Simulation summary

Within DFT (r2SCAN), Ba$_2$Ag$_3$Zn$_4$Sn (space group P$\bar{4}$m2) is found to have a 5p-projected electron count per Ba site in the occupied bands of 6.0, an occupied Ba 5p band center relative to the Fermi level of -13.86 eV, a 4d-projected electron count per Ag site in the occupied bands of 9.9, an occupied Ag 4d band center relative to the Fermi level of -5.10 eV, a 3d-projected electron count per Zn site in the occupied bands of 10 and an occupied Zn 3d band center relative to the Fermi level of -7.50 eV.